Computed values

Nb3GaCN [P-3m1] | DFT (r2SCAN) | Nb–N nearest-neighbor distance 2.18 Å | Nb–C nearest-neighbor distance 2.19 Å | Nb–Ga nearest-neighbor distance 2.83 Å
La2Sc2In2O [I4/mmm] | DFT (r2SCAN) | elastic tensor component C11 118 GPa | elastic tensor component C12 55.1 GPa | elastic tensor component C13 29.3 GPa | elastic tensor component C33 101 GPa | elastic tensor component C44 30.7 GPa | elastic tensor component C66 79.6 GPa
antifluorite Rb2O | r2SCAN+rVV10 | dE_g/dP 107 meV/GPa | calculated hydrostatic deformation potential of the gap (dE_g/dlnV) -3.24 eV | calculated change in the smallest direct energy gap per unit volumetric strain -4.94 eV | hydrostatic bulk modulus 30.2 GPa
monoclinic Ca2Pt2Sb [#15] | DFT (r2SCAN) | mean net atomic charge of Ca from Bader analysis 1.40 e | mean net atomic charge of Pt from Bader analysis -1.25 e | mean net atomic charge of Sb from Bader analysis -0.30 e
monoclinic Ba3Ag2As4 [#12] | r2SCAN+rVV10 | fraction of incident sunlight absorbed by an opaque specimen 60 % | visible transmittance T_vis at a film thickness of 10 nm 43 % | bandwidth of hyperbolic dispersion 0.00 eV | absorptive part ε2 of the interband dielectric function averaged from 800 to 2500 nm 15
hexagonal Y3Pd2In4 [#174] | DFT (r2SCAN) | modulus of rigidity (G) 37.3 GPa | Young's modulus (Y) 97.5 GPa | ν 0.31 | volumetric mass density 7.58 g/cm3 | hydrostatic bulk modulus 83.0 GPa | universal anisotropy index A^U 2.9
hexagonal Sr2Pd12Ga7 [#174] | DFT (r2SCAN) | number of electrons in occupied 4d states per Pd atom 9.3 | band center ε_4d − EF of occupied Pd states -3.18 eV | number of electrons in occupied 4s states per Ga atom 1.3 | band center ε_4s − EF of occupied Ga states -6.75 eV | number of electrons in occupied 4p states per Ga atom 2.1 | band center ε_4p − EF of occupied Ga states -3.28 eV
triclinic C14H15ClO2S [#2] | r2SCAN+rVV10 | electric field gradient Vzz at S -19.0 ×10²¹ V/m² | S-site field-gradient asymmetry parameter 0.26 | S quadrupolar coupling constant CQ (absolute value) 32.0 MHz | frequency of the uppermost S NQR line 16.2 MHz | electric field gradient Vzz at Cl 34.6 ×10²¹ V/m² | Cl-site field-gradient asymmetry parameter 0.08